Crystal, Space group, System, Functional, Remark, Result
V2ZnN, P63/mmc, "(10-10) surface, 9.9 Å film", BEEF-vdW, -, work function 4.28 eV
IrCu3Al6, P3m1, "(11-20) surface, 4.1 Å film", PBEsol, -, work function 4.69 eV
Sr₂AuGe₃, "Fmmm, No. 69", "lead at the germanium position (site 2 of 2), sublattice concentration 1/12", r2SCAN, -, substitution energy 0.75 eV
ordered Si₀.₅Ge₀.₅, "P1, No. 1", "neutral silicon vacancy (site 1 of 7), 28-atom supercell, Ge-rich conditions", LDA, doubtful: it includes the strain energy of another functional's geometry, formation energy 2.84 eV
Zn₃Sb₂O₆, "P2₁/c, No. 14", -, r2SCAN, -, mean electron effective mass 2.26 electron masses
Hf₃C₂Sb, "P6₃/mmc, No. 194", "neutral hafnium interstitial, periodic cell with 36 atoms", HSE06, -, density of states within about 0.4 eV of the Fermi level 0.282 states/eV per atom
HfMoSb4, Cm, "neutral Sb vacancy (next to 1 Hf, 2 Mo and 3 Sb), 48-atom cell, from the pure elements", HSE06, -, formation energy 2.31 eV
Nb₂MoCo(110) surface, "P4/mmm, No. 123", 8.9 Å thick, SCAN+rVV10, doubtful, work function 4.70 eV